Simulation summary

TiVGeC in P-3m1, #164 by r2SCAN -> n(Ge 4p) per atom summed over filled states 2.9, normalized first moment of the occupied Ge 4p projected density of states about EF -3.49 eV, n(C 2p) per atom summed over filled states 3.3, normalized first moment of the occupied C 2p projected density of states about EF -4.13 eV
SnHPO4 in P21/c, #14 by HSE06 -> theoretical band-gap energy 4.45 eV
strontium ruthenium silicide SrRu2Si2 in I4/mmm, #139 by r2SCAN -> electronic DOS at the Fermi energy 0.36 per eV per atom
Zr-Ti compound Zr8Ti in I4/mmm, #139 by r2SCAN -> electronic DOS at the Fermi energy 1.47 per eV per atom
potassium lithium indium bromide KLiInBr3 in P21/m, #11 by r2SCAN+rVV10 -> nearest-neighbour bond length d(Li–Br) 2.47 Å, nearest-neighbour bond length d(In–Br) 2.93 Å, nearest-neighbour bond length d(K–Br) 3.23 Å
Sr-Pd-Cu-Zn compound SrPdCuZn2 in Imm2, #44 by r2SCAN -> E_f -0.31 eV per atom
RaZn(CO3)F2 in P63/m by r2SCAN -> volume per atom 13.2 Å^3/atom
Mn2ZnN in C2/m by r2SCAN -> maximum local spin magnetic moment μ_spin within a sphere 3.13 Bohr magnetons
thallium strontium aluminum fluoride TlSrAlF6 in Imma, #74 by r2SCAN -> energy separation between the two highest valence bands 0.10 eV
Ba-Ag-Au-Sn compound BaAgAu4Sn2 in R-3m, #166 by r2SCAN -> nearest-neighbour bond length d(Au–Sn) 2.81 Å, nearest-neighbour bond length d(Ag–Au) 2.82 Å, nearest-neighbour bond length d(Ba–Au) 3.41 Å
Mg-Ag-Ga compound Mg3Ag3Ga2 in P-62m, #189 by r2SCAN -> spectral position of the reflectivity minimum 620 nm, reflectivity at the dip 67 %
Mg-Ga compound Mg3Ga8 in C2/m, #12 by r2SCAN -> Drude plasma energy ħΩ_p 7.30 eV, root mean square (RMS) electron velocity on the Fermi surface 10.7 ×10⁵ m/s, product of resistivity and mean free path 10.4 ×10⁻¹⁶ Ω m², lowest plasma frequency ωp 6.78 eV, maximum plasma frequency 7.74 eV, ρλ product along the best axis 9.29 ×10⁻¹⁶ Ω m²